Simulation summary

Q: What does rMGGAC give for NbPdAl (I4mm, #107)?
A: The electronic DOS in a window of about ±0.2 eV centered on the Fermi energy is 0.336 states/eV per atom and the mean carrier speed at the Fermi energy is 5.160 10⁵ m/s.